Computed values

## Pb2SnHgTe4 in Cmmm
PBEsol results
density of states within about 0.2 eV of the Fermi level: 0.281 states/eV per atom

## HfW₄Se₁₀ in P3̄m1
rMS-RPBEl results
remark: doubtful: it includes the strain energy of another functional's geometry
formation energy: -0.33 eV/atom

## ordered Ba₀.₅Ca₀.₅Te in P4/mmm
PET-OMAD-S (machine-learned potential) results
elastic constant C44: 12.73 GPa
Poisson's ratio (Hill average): 0.273
longitudinal speed of sound in a polycrystal: 3.621 km/s
transverse speed of sound in a polycrystal: 2.024 km/s
elastic Debye temperature: 200.9 K

## ilmenite-type ZnTiO₃ in R3̄, biaxially strained by +1% in the (0001) plane
MACE-MPA-0 (machine-learned potential) results
volume: 10.9 Å³/atom

## C₁₈H₄I₄N₄S₄ in P1̄
r²SCAN+D3(BJ) results
volume: 16.0 Å³/atom

## Ba₃Sr₃Ir₃Al₂Ga in Cm, +0.8% [010] uniaxial strain
r2SCAN results
longest distance from Al to its first shell of neighbours: 2.495 Å
mean transverse strain: -0.268 %

## Sc₄Co₂Sn₅ in C2/m
PBEsol results
density of states within about 0.4 eV of the Fermi level: 0.648 states/eV per atom

## Mg₂Cd₃S₄Se in Imm2
r2SCAN results
volume: 24.9 Å³/atom